Simulation summary

α-cristobalite SiO₂(101) surface with 4.9 single silanol groups per nm², band of the rock of CH3 bonded to O (4 modes per cell) at the reacting site after the step O-Hf(OMe)3* + H2O → O-Hf(OH)(OMe)2* + MeOH (earlier: Hf(OMe)4 monomer binds at O-H and loses OMe as MeOH), cell area 1.6 nm² by rev-vdW-DF2 (remark: such values missed their lab check in r2SCAN+rVV10; the product may have lower forms) → harmonic wavenumber (intensity-weighted mean) 1143 cm-1